Calculated properties

We ran r²SCAN with semicore states on a Ga atom (bonded to 4 O at 1.80 to 1.94 Å) in amorphous In-Ga-O with In:Ga = 1:5 (pristine, quenched model 2) (remark: such values missed their lab check; a learned potential made the glass) and found that its quadrupole coupling C_Q of ⁷¹Ga is -24.9 MHz.